{"formula": "K2MnHf2Te6", "sg": "C2/m", "xc": "HSE", "calculated energy gap [eV]": 1.14}
{"formula": "Nb2Sb2S7", "sg": "Imm2", "xc": "r2SCAN + SOC", "hole-band spin splitting [meV]": 24, "spin-orbit-induced spin splitting in the conduction band [meV]": 0.00, "spin-splitting strength α in the conduction band [eV Å]": 0.12}